We ran BEEF-vdW on cubic KRbSe in #216 and found that its mean electron mass is 0.32 m_e.
When orthorhombic Li$_2$MgBr$_2$Cl$_2$ in #65 is calculated with HSE, the mean electron mass is 0.34 m_e.
When trigonal In$_3$Al$_2$GaSb$_6$ in #157 is calculated with sX-LDA, the mean electron mass is 0.08 m_e.
When orthorhombic Rb$_3$AgO$_2$ in #72 is calculated with r2SCAN+D3(BJ), the mean electron mass is 0.64 m_e.
When tetragonal ordered Mg$_{0.2}$Cd$_{0.8}$S in #82 is calculated with GGA-PBEsol, the mean electron mass is 0.16 m_e.
When orthorhombic ordered Cd$_{0.2}$Hg$_{0.2}$Zn$_{0.6}$S in #44 is calculated with r²SCAN, the mean electron mass is 0.16 m_e.
When rhombohedral zinc silicon nitride (ZnSiN$_2$) in #160 is calculated with r²SCAN, the mean electron mass is 0.25 m_e.
We ran r²SCAN on rhombohedral Pb$_4$SnSe$_3$Te$_2$ in #160 and found that its mean electron mass is 0.19 m_e.
We ran HSE on triclinic CuAgCd$_2$Ga$_2$Se$_6$ in #1 and found that its mean electron mass is 0.10 m_e.
When monoclinic CaLaLiS$_3$ in #12 is calculated with r2SCAN+rVV10, the mean electron mass is 0.46 m_e.
We ran r²SCAN on hexagonal SrHOBr in #186 and found that its mean electron mass is 0.36 m_e.
We ran MVS on tetragonal KBaSb in #129 and found that its mean electron mass is 0.91 m_e.
When tetragonal ordered K$_{0.5}$Rb$_{0.5}$CaAs$_{0.5}$Sb$_{0.5}$ in #99 is calculated with r2SCAN+D4, the mean electron mass is 0.27 m_e.
When hexagonal YGaCO in #186 is calculated with HSE, the mean electron mass is 0.58 m_e.
We ran HSE06+D3(BJ) on Lu2In2Se5S in Cm and found that its mean electron mass is 0.19 m_e.
We ran HSE on orthorhombic Li$_3$Cl$_2$At in #44 and found that its mean electron mass is 0.39 m_e.
We ran r²SCAN on rhombohedral NaIBr$_6$ in #148 (remark: doubtful) and found that its mean electron mass is 3.08 m_e.
We ran r²SCAN on monoclinic ordered BeZn$_2$STe$_{1.5}$Se$_{0.5}$ in #5 and found that its mean electron mass is 0.21 m_e.
When monoclinic Rb$_2$AuCuSe$_2$ in #12 is calculated with r²SCAN, the mean electron mass is 0.37 m_e.
We ran HSE on Pb5ZnSe2Te4 in P3m1 and found that its mean electron mass is 0.51 m_e.
When cubic ordered Rb$_{0.5}$K$_{0.5}$ZnF$_3$ in #225 is calculated with mBJ, the mean electron mass is 0.55 m_e.
We ran GGA-PBEsol on trigonal ZrSn$_2$O$_6$ in #162 and found that its mean electron mass is 0.37 m_e.
When FrNa2TaO4 in I-42m is calculated with GGA-PBEsol, the mean electron mass is 0.48 m_e.
When LaGaTeSe in Pmc21 is calculated with GGA-PBEsol (remark: doubtful: the gap is so narrow that the bands may be inverted), the mean electron mass is 0.47 m_e.
When tetragonal Al$_3$PAs$_2$ in #119 is calculated with r²SCAN (remark: doubtful), the mean electron mass is 0.32 m_e.
We ran DFT-LDA on MgZnSn2Se3Te in Cm (remark: doubtful: the gap is so narrow that the bands may be inverted) and found that its mean electron mass is 0.23 m_e.
When tetragonal ordered In$_{0.8}$Al$_{0.2}$P$_{0.8}$As$_{0.2}$ in #119 is calculated with HSE, the mean electron mass is 0.10 m_e.
When orthorhombic H$_5$NI$_2$ in #44 is calculated with vdW-DF3-opt1, the mean electron mass is 0.31 m_e.
When LuSnSbTe4 in R3m is calculated with optB88-vdW, the mean electron mass is 0.20 m_e.
When trigonal ordered Sn$_{0.8}$Ge$_{0.2}$S$_{0.8}$Se$_{1.2}$ in #156 is calculated with MGGAC, the mean electron mass is 0.56 m_e.
When tetragonal Rb$_2$Mg$_2$H$_4$ClF in #139 is calculated with HSE, the mean electron mass is 0.38 m_e.
We ran r²SCAN on KRb2Cu3As2 in R-3m and found that its mean electron mass is 0.46 m_e.